Computed values

transition-state theory on rev-vdW-DF2//r2SCAN+rVV10 (no better than guessing on published processes) run on bare Cu(111) surface relative to amorphous HfO₂ with 6.7 OH nm⁻², initial uptake of MoO2Cl2 after the inhibitor butylphosphonic acid (100 Pa; a layer with a one-molecule gap in each cell wherever it stays), partial pressure of the precursor: 10 Pa (remark: this method missed its lab check on sticking probabilities; first steps on ideal surfaces, not a film's selectivity; one patch of a glass that a learned potential made; the limits are for a further step that takes 1 s or no time; this approach missed its lab check on selectivity; uptake on Cu(111) is rough; uptake on HfO2 is rough) finished: lower limit of log_10[R_uptake(Cu(111))/R_uptake(HfO₂)] at 250 °C = -11.0, lower limit of log_10[R_uptake(Cu(111))/R_uptake(HfO₂)] at 400 °C = -11.4, lower limit of log_10[R_uptake(Cu(111))/R_uptake(HfO₂)] at 550 °C = -7.5, maximum log10 ratio of uptake rates, Cu(111) over HfO₂, at 250 °C (upper bound) = -3.5, maximum log10 ratio of uptake rates, Cu(111) over HfO₂, at 400 °C (upper bound) = -2.6, maximum log10 ratio of uptake rates, Cu(111) over HfO₂, at 550 °C (upper bound) = 4.4